Crystal, Space group, Theory, Compression modulus [GPa]
hexagonal Pt6Ge2Si, P-6, MACE-MPA-0 (machine-learned potential), 190